First-principles data

According to vdW-DF-cx, Hf2CN (P4/nmm) (4:4 superlattice) (remark: doubtful: the k-mesh, or the interpolation on it, may be too coarse) has a DOS within ~0.4 eV of E_F of 0.192 states/eV per atom.